Computed values

## BaSbO2I [No. 63]
r2SCAN results
r2SCAN high-frequency relative permittivity: 4.33